crystal; space group; case; method; d(H–Se) at the defect (64-atom host supercell, 1 k-point) [Å]; total spin moment m_spin [Bohr magnetons]
zinc-blende ZnSe; F-43m; V_Zn-H_i complex, -1 charge state, C_3v configuration; r²SCAN; 1.480; 0